When the (112̄0) surface plane of ferroelectric LiTaO₃ (space group R3c, #161) (5.2 Å film) is calculated with WC, the conduction band minimum below the vacuum level is 2.3 eV. When the (11-20) surface of CdZn2SSe2 (space group P3m1) (10.1 Å film) is calculated with HSE06, the conduction band minimum below the vacuum level is 3.6 eV.